PET-OMAD-S (machine-learned potential) gives Sc3C2Cl (P-3m1, no. 164) an elastic constant C44 of 56.75 GPa.
PET-OMAD-S (machine-learned potential) predicts that a sheet of ScSbSeTe2 (+2.4% biaxial strain in its plane) has an energy relative to the unstrained cell of 7.022 meV/atom and a mean in-plane stress, positive in tension of 1.573 N/m.
PBEsol predicts that MoSb2 (Pnnm, no. 58) (with the lattice vectors of CrSb2) has a theoretical band gap of 0.00 eV.
GFN1-xTB (tight binding) predicts that 4H-silicon carbide (+1.6% (0001) biaxial strain) has an energy relative to the unstrained cell of 8.616 meV/atom and a mean in-plane stress, positive in tension of 7.438 GPa.